Compound  Symmetry  Theory  Calculated electronic band gap [eV]
Ga₃ScO₆  R3  PBE0  5.48